## reaction O2* → 2 O* on Ru(0001) precovered with 1.3 chd per nm², 1.59 nm² cell, chd: 1,3-cyclohexadiene
RPBE//rev-vdW-DF2 results
remark: an adsorbed state may be short-lived; the search may have missed a lower arrangement of the layer; the saddle is mainly another motion than the bond's breaking
activation energy from the adsorbed reactant: 0.01 eV

## the gas-phase reaction Ga(OEt) → GaH + MeCHO
PBE0-D3(BJ) results
absolute wavenumber of the transition state's imaginary normal mode: 91 cm⁻¹
breaking C-H bond length in the transition state: 2.946 Å
breaking Ga-O bond length in the transition state: 2.477 Å
r‡(Ga···H), forming: 1.698 Å

## Si, S on a lattice site (S(Si)), overall spin moment 1 μB when the defect charge is +1, 0 μB when it is 0
HSE06 results
configuration-coordinate difference ΔQ between the q = +1 and q = 0 equilibrium geometries: 0.35 amu^½ Å
largest atomic displacement between the +1 and 0 charge states: 0.02 Å

## InGaZnO4 in the amorphous phase, Ga atom (bonded to 5 O; 3.82 Å from the defect) at an O vacancy (charge +2; the missing O was bonded to 2 In, 1 Ga and 1 Zn; nearest metals Ga at 2.2 Å, Zn at 2.4 Å, In at 2.4 Å, In at 3.0 Å and Zn at 3.4 Å)
HSE06 on r2SCAN geometries results
remark: such values missed their lab check; a learned potential made the glass
quadrupole interaction constant C_Q of the ⁷¹Ga nucleus: 16.4 MHz